Computed values

diamond cubic elemental silicon, Fe interstitial defect, charge +1, spin 3/2, about C3v symmetry, nucleus: Si with 4 Si at 2.35 to 2.39 Å and 1 Fe at 2.78 Å, 2.78 Å from the atom with the most spin, mean of 3 alike by HSE06 hybrid DFT (remark: the isotropic part lacks core polarization) -> principal ²⁹Si hyperfine value (smallest in size) -2.76 MHz, principal ²⁹Si hyperfine value (middle in size) -4.52 MHz, principal ²⁹Si hyperfine value (largest in size) -5.38 MHz
non-crystalline InGaZnO4 formed by cooling at 270 kelvin per picosecond, Ga atom (neighbours O at 1.81, 1.89, 1.95 and 2.17 Å; H at 1.58 Å; nearest metal Zn at 2.88 Å; 1.58 Å from the defect) at interstitial H (charge -1; as H on metal; nearest metals Ga at 1.6 Å, Ga at 2.2 Å, In at 2.2 Å, Ga at 2.8 Å and Zn at 3.0 Å) by r2SCAN meta-GGA (remark: not checked against measurements; a learned potential made the glass; usually not the lowest form at this charge; without the cell's charged background, about 0.2 eV higher per unit of positive charge; with the core hole its sign may differ) -> initial-state Ga 1s binding-energy shift (relative to its element's mean in the defect-free film) -0.13 eV, initial-state Ga 1s binding-energy shift (relative to the same atom without the defect) -0.23 eV
NH3 adsorbed on α-cristobalite SiO2(101) with 4.9 Cl per nm², molecular adsorbate, areal density 0.61 nm⁻² by r²SCAN+rVV10 -> net Bader charge on the adsorbate 0.01 e, vacuum level shift on adsorption -0.20 eV
cubic SiC (carborundum) (F-43m), substitutional O on the Si sublattice at an anti-phase boundary on (110), with an in-plane translation away from the ideal structure, q = 0 by r2SCAN meta-GGA -> magnetic moment of O (on the site nearest the fault plane) 0.00 μB, magnetic moment of O (far from the fault) 0.01 μB
amorphous Al2O3 with 7.2 F per nm², surface O atom (bonded to 3 Al; 3.7 Å below the adsorbate-free surface's top heavy atom) beside reacted GaMe3 (split into C2H6Ga (on F) and CH3 (on Al)), coverage 0.90 per nm² by HSE06 ΔSCF on r²SCAN+rVV10 geometries (remark: its lab check passed, but had no case like this; one small patch, and a learned potential made the glass; the surface is metastable, as it has a lower form; other products may be lower) -> core-level O 1s binding energy (from the vacuum level of the adsorbate-free surface, calibrated to one measured line) 537.42 eV, core-level O 1s binding-energy shift (relative to the substrate's own line) -0.29 eV
hydroxylated m-ZrO2 (-111) surface, bridging OH density 4.5 nm⁻², following replacement of 1.5 OH nm⁻² by F, reaction OH(surface) + 1/2 F2(g) → F(surface) + 1/2 O2(g) + 1/2 H2(g), 1.33 nm^2 surface supercell by r²SCAN+rVV10 (remark: not checked against measurements) -> mean reaction energy (from zero up to this coverage) -0.89 eV
NiCl2(OH)(H2O)3⁻ (aq), geometry: octahedral, multiplicity: 3 by B3LYP-D4/C-PCM with no outer waters -> highest harmonic wavenumber 3810 cm-1
scission of surface-bound CHC into surface-bound CH and a carbon adatom on Ru(0001) by optB88-vdW//rev-vdW-DF2 (remark: not checked against measurements) -> reaction energy (each species adsorbed separately) -0.32 eV
diamond-cubic germanium (Fd-3m), complex formed by a F interstitial defect and C at a substitutional site, at the measured lattice, charge -1, atom: Ge with 1 F at 2.11 Å, 1 C at 2.13 Å and 3 Ge at 2.51 to 2.55 Å, 2.1 Å from the defect by PBEsol ΔSCF on r²SCAN geometries (remark: such values missed their lab check; one k-point can split like atoms by about 0.3 eV) -> core-level Ge 2p binding-energy shift (relative to the perfect crystal) 0.10 eV
baddeleyite-type hafnium(IV) oxide, complex formed by a missing O atom and a F dopant on an O site, charge -1, on the O site with 4 Hf at 2.14 to 2.25 Å and the O site with 3 Hf at 2.04 to 2.14 Å, atom: F with 3 Hf at 2.11 to 2.25 Å and 4 O at 2.52 to 2.73 Å, part of the defect by r2SCAN meta-GGA -> Bader charge of F (ground state) -0.80 e
zinc-blende ZnSe, In dopant on a Zn site by DD-RSH-CAM (remark: a charge may not be stable; a further charge may be stable; this method missed its lab check) -> highest stable charge 1 e, lowest stable charge -1 e